Simulation summary

[r2SCAN on HSE06 geometries] alpha-quartz SiO2, substitutional Zr impurity at the Si site neighboring a substitutional Zr impurity at the Si site, charge state +1, total spin 1/2, approximate point group C1: total spin-up minus spin-down population of the O atoms = 1.03 electrons, total spin-up minus spin-down population of the Si atoms = 0.00 electrons, total spin-up minus spin-down population of the Zr atoms = -0.03 electrons
[r2SCAN on HSE06 geometries] B4 ZnO, substitutional S impurity at the O site, charge state +1, total spin 1/2, approximate point group C1 (remark: this charge is never the stable one; not fully relaxed; probably depends on the cell's size; sensitive to the k-mesh): total spin-up minus spin-down population of the O atoms = 0.70 electrons, total spin-up minus spin-down population of the S atoms = 0.10 electrons, total spin-up minus spin-down population of the Zn atoms = 0.19 electrons
[HSE06 hybrid DFT] m-ZrO2, substitutional Pd impurity at the Zr site, charge state -1, total spin 1/2, approximate point group C1: total spin-up minus spin-down population of the O atoms = 0.31 electrons, total spin-up minus spin-down population of the Pd atoms = 0.67 electrons, total spin-up minus spin-down population of the Zr atoms = 0.02 electrons